Computed values

When gadolinium oxytelluride (Gd2O2Te) [I4/mmm, No. 139] (at a temperature of 600 K) is calculated with r2SCAN meta-GGA, the percentage ratio of third-order to harmonic forces under classical thermal sampling is 21, the percentage share of four-phonon interactions in the scattering of heat-conducting phonons is 17 and the percentage contribution of tunneling to thermal conductivity is 8.
When GeLiSm [P-62m, No. 189] is calculated with r2SCAN + SOC (remark: The undoped crystal's own electrons and holes change the coefficient by 10 μV/K or more up to 10²⁰ per cm³ at 300 K, up to 10²⁰ at 600 K and up to 10²¹ at 900 K, and the second set's often at heavier doping and lower temperature too. Those values, of which some even have their sign reversed, hang on the overlap, and on giving electrons and holes the same relaxation time. r2SCAN can close a real gap. In the DFT code and without spin-orbit coupling, HSE06 gives these bands no gap), the undoped Seebeck coefficient at 300 K is -58 μV K⁻¹, the undoped Seebeck coefficient at 600 K is -47 μV K⁻¹ and the undoped Seebeck coefficient at 900 K is -33 μV K⁻¹.
When hole carriers in vanadium(V) oxide (V2O5) [Cmcm, No. 63] is calculated with r2SCAN + SOC (remark: The holes are so heavy that they may hop rather than move in bands, which the calculation assumes), the thermoelectric power (TEP) at 900 K with doping of 1e+18 per cubic centimetre is 878 μV K⁻¹, the thermoelectric power (TEP) at 900 K with doping of 1e+19 per cubic centimetre is 679 μV K⁻¹, the thermoelectric power (TEP) at 900 K with doping of 1e+20 per cubic centimetre is 481 μV K⁻¹ and the thermoelectric power (TEP) at 900 K with doping of 1e+21 per cubic centimetre is 282 μV K⁻¹.
We ran r2SCAN+rVV10 on La3Sb5Ti [P63/mcm, No. 193] and found that its phonon free energy at 50 K is 21 meV per atom, its phonon free energy at 100 K is 15 meV per atom, its phonon free energy at 200 K is -12 meV per atom, its phonon free energy at 298 K is -50 meV per atom, its phonon free energy at 600 K is -210 meV per atom and its phonon free energy at 1000 K is -483 meV per atom.
We ran r2SCAN meta-GGA on Li8N2Se [I41md] and found that its ε(0) is 18.6.
We ran r2SCAN meta-GGA on Mg4SnGe [R-3m] (remark: without LO-TO splitting) and found that its highest Γ-point phonon frequency is 273 cm-1.
We ran r2SCAN+rVV10 on CdIn2GeAs4 [I-42m] (at 600 K) and found that its phononic part of the thermal conductivity for heat flow along the crystallographic a axis is 4.3 W/(m K), its κL along b is 4.3 W/(m K) and its phonon thermal conductivity parallel to c is 4.0 W/(m K).
When negative charge carriers (e⁻) in S2SmTl [R-3m, No. 166] is calculated with HSE06 hybrid DFT, the maximum PF/τ at 300 K is 28 ×10¹⁰ W/(m K² s), the maximum PF/τ at 600 K is 67 ×10¹⁰ W/(m K² s) and the maximum PF/τ at 900 K is 110 ×10¹⁰ W/(m K² s).
We ran r2SCAN+rVV10 on GeNTe [Cm, No. 8] and found that its upper limit of the energy barrier to polarisation reversal is 194 meV per atom, its upper limit on the depth of the polar energy well is 1.1 meV per atom, its intrinsic coercive field Ec (upper bound) is 103 MV/cm and its energy difference ΔE (non-polar reference minus polar structure) is 1.1 meV per atom.
We ran r2SCAN+U on CrO6Sc3 [R-3, No. 148] (at a temperature of 300 K) and found that its cutoff frequency for 50% of the phonon heat transport is 94 cm-1 and its cutoff frequency for 90% of the phonon heat transport is 233 cm-1.
When Sb2Sc3Te [Immm, No. 71] is calculated with PBEsol + SOC, the intraband plasma frequency Ωp is 3.8 eV, the Fermi-surface rms of the electron group velocity is 0.60 ×10⁶ m/s, the spin-summed density of states at the Fermi energy is 0.37 per eV per atom, the electron–phonon coupling constant λ is 0.21, the transport EPC parameter is 0.26 and the median phonon energy weighted by α_tr²F(ω)/ω is 22 meV.
We ran r2SCAN + SOC on negative charge carriers (e⁻) in boron disulfide (BS2) [P21/c, No. 14] and found that its thermoelectric power (TEP) at 600 K with doping of 1e+18 per cubic centimetre is -768 μV K⁻¹, its thermoelectric power (TEP) at 600 K with doping of 1e+19 per cubic centimetre is -570 μV K⁻¹, its thermoelectric power (TEP) at 600 K with doping of 1e+20 per cubic centimetre is -374 μV K⁻¹ and its thermoelectric power (TEP) at 600 K with doping of 1e+21 per cubic centimetre is -190 μV K⁻¹.